Simulation summary

LDA on r²SCAN+rVV10 geometries gives a free-standing ZrO2 slab (parent phase: polar orthorhombic Pca21, orientation: (110), cation layers: 8) (polar axis ∥ c, double-sided NH3 adsorption at 3 per 37 Å² per face) (remark: not checked against measurements) a γ_surf (mean of both faces, relative to the crystal and free NH3 at 0 K) of -0.02 J m⁻², an E_form from bulk monoclinic P21/c and free molecular NH3 at 0 K of 35.6 meV per cation, a bulk energy of the parent phase with respect to monoclinic P21/c bulk of 40.1 meV per cation and an energy of adsorption on the initially bare film, per NH3 (negative when energetically favoured) of -1.344 eV.

PBEsol on r²SCAN+rVV10 geometries predicts that a slab model of the monoclinic Hf0.5Zr0.5O2 (-111) surface (P21/c, free-standing, 5 cation layers) (layered Hf/Zr ordering, 3 adsorbed HCl per face, 44 Å² surface cell) (remark: not checked against measurements) has a γ_surf (mean of both faces, relative to the crystal and free HCl at 0 K) of -0.31 J m⁻², an E_form from bulk monoclinic P21/c and free molecular HCl at 0 K of -86.2 meV per cation and an energy of adsorption on the initially bare film, per HCl (negative when energetically favoured) of -1.318 eV.

one-shot HSE06 on r²SCAN+rVV10 orbitals and geometries gives a free-standing HfO2 slab (parent phase: polar orthorhombic Pca21, orientation: (110), cation layers: 10) (polar axis [001], no adsorbates) (remark: not checked against measurements) a γ_surf (mean of both faces) of 1.68 J m⁻², a total energy relative to the bulk m-phase (P21/c) of 453.3 meV per cation and a bulk energy of the parent phase with respect to monoclinic P21/c bulk of 71.9 meV per cation.